DFT results

Crystal; System; Functional; Ni-B distance (additional bond between the two reactants) [Å]; Ni-B Mayer bond order (additional bond between the two reactants); Total Hirshfeld charge on the first reactant's atoms [e]; Net spin population on the first reactant's atoms
intermediate of the gas-phase ligand exchange Ni(acac)2 + BH3 → NiH(acac) + BH2OC(CH3)(CHC(CH3)(O)); "triplet, with both the old and the new bonds; acac: acetylacetonate"; ωB97X-D3(BJ); 2.52; 0.16; 0.27; 1.95